| Formula | System | Method | Remark | Result |
|---|---|---|---|---|
| substitutionally Mo-doped MgZnO<sub>2</sub> (Pmc21), Mo_Zn on 3.12% of the Zn sites, 6.6×10²⁰ cm⁻³ | ordered alloy, periodic array of neutral dopants, at the undoped r2SCAN lattice, site symmetry 1, no spin-orbit coupling | LAK on r2SCAN geometries | not checked against measurements; another form is close in energy, and other methods may prefer it; one dopant per cell can't show mixed charge states | number of free electrons per dopant 1 |
| BAs (F-43m) with 6.25% of the B atoms replaced by Ge (2.3×10²¹ cm⁻³) | neutral dopants on a regular lattice, r2SCAN cell of the dopant-free crystal, SOC off | DFT-r2SCAN | not checked against measurements | number of free electrons per dopant 1 |
| V-doped ZnO (P63mc, 2.78% of Zn sites substituted, 1.2×10²¹ cm⁻³) | neutral dopants on a regular lattice, r2SCAN cell of the dopant-free crystal, SOC off | LAK on r2SCAN geometries | not checked against measurements; one dopant per cell can't show mixed charge states | number of free electrons per dopant 1 |
| Si-substituted AlP (F-43m, 1.56% Si occupancy on the Al site, 3.8×10²⁰ cm⁻³) | neutral dopants on a regular lattice, r2SCAN cell of the dopant-free crystal, SOC off | DFT-r2SCAN | not checked against measurements | number of free electrons per dopant 1 |
| Te-substituted AlSb (F-43m, 3.12% Te occupancy on the Sb site, 5.4×10²⁰ cm⁻³) | periodic dopant array, charge state q = 0, cell fixed to the undoped r2SCAN+rVV10 lattice, no SOC | LAK on r2SCAN geometries | not checked against measurements | number of free electrons per dopant 1 |
| silicon-doped cubic BN (space group F-43m), 6.25% B-site substitution, 5.3×10²¹ cm⁻³ | neutral dopants on a regular lattice, r2SCAN cell of the dopant-free crystal, SOC off | HSE06 on r2SCAN geometries | not checked against measurements | number of free electrons per dopant 1; calculated band gap of the undoped host 5.787 eV |
| α-Ga2O3 (R-3c) with Ta on 3.12% of the Ga sites (1.3×10²¹ cm⁻³) | periodic array of neutral dopants, at the undoped r2SCAN lattice, site symmetry 1, no spin-orbit coupling | TASK on r2SCAN geometries | not checked against measurements; another form is close in energy, and other methods may prefer it; one dopant per cell can't show mixed charge states; dopant states pin the Fermi level, so the carrier count is an estimate | number of free electrons per dopant 0.59 |
| InGaZnO<sub>4</sub> (R3m) with [W_Zn] = 4.9×10²⁰ cm⁻³ (4% of all Zn sites) | Ga and Zn in different layers, q = 0 dopant with periodic images, r2SCAN lattice of the undoped host, site point group 3m, no SOC | LAK on r2SCAN geometries | not checked against measurements; one dopant per cell can't show mixed charge states | number of free electrons per dopant 2 |
| As-substituted Si<sub>3</sub>Ge (P-4m2, 1.04% of Si atoms replaced, dopant density 3.8×10²⁰ cm⁻³) | chemically ordered alloy, neutral supercell dopants, site coordinated by 2 Si + 2 Ge, host r2SCAN lattice constants, mm2 site symmetry, SOC neglected | HSE06 on r2SCAN geometries | not checked against measurements; another form is close in energy, and other methods may prefer it | number of free electrons per dopant 1 |
| AlP (F-43m) with 6.25% of the P atoms replaced by Se (1.5×10²¹ cm⁻³) | neutral dopants on a regular lattice, r2SCAN cell of the dopant-free crystal, SOC off | LAK on r2SCAN geometries | not checked against measurements | number of free electrons per dopant 1 |
| 3C-SiC (F-43m) containing 1.5×10²¹ cm⁻³ of substitutional Se_C (3.12% of the C sublattice) | neutral dopants on a regular lattice, r2SCAN cell of the dopant-free crystal, SOC off | DFT-r2SCAN | not checked against measurements | number of free electrons per dopant 2 |
| S-substituted AlAs (F-43m, 3.12% S occupancy on the As site, 6.8×10²⁰ cm⁻³) | neutral dopants on a regular lattice, r2SCAN cell of the dopant-free crystal, SOC off | LAK on r2SCAN geometries | not checked against measurements | number of free electrons per dopant 1 |
| SnO2 (P42/mnm) with I on 2.08% of the O sites (1.1×10²¹ cm⁻³) | periodic array of neutral dopants, at the undoped r2SCAN lattice, site symmetry m, no spin-orbit coupling | LAK on r2SCAN geometries | not checked against measurements; another form is close in energy, and other methods may prefer it | number of free electrons per dopant 1 |
| InGaZnO4 (R3m) with Br on 1.56% of the O sites (7.7×10²⁰ cm⁻³) | crystal with Ga and Zn in separate layers, periodic array of neutral dopants, site beside 1 Ga and 3 Zn, at the undoped r2SCAN lattice, no spin-orbit coupling | LAK on r2SCAN geometries | not checked against measurements | number of free electrons per dopant 1 |
| 2H-MoSe2 (P63/mmc) with Re on 4.17% of the Mo sites (6.7×10²⁰ cm⁻³) | bulk layered crystal, periodic array of neutral dopants, at the undoped r2SCAN+rVV10 lattice, no spin-orbit coupling | LAK on r2SCAN+rVV10 geometries | not checked against measurements | number of free electrons per dopant 1 |
| CdTe (F-43m) with Al on 1.56% of the Cd sites (2.3×10²⁰ cm⁻³) | periodic array of neutral dopants, at the undoped r2SCAN+rVV10 lattice, no spin-orbit coupling | DFT-r2SCAN | not checked against measurements | number of free electrons per dopant 1 |